First-principles data

SnGaTi4 (No. 12) by r²SCAN-L => N(E) within ~0.2 eV of E_F 0.643 states/eV per atom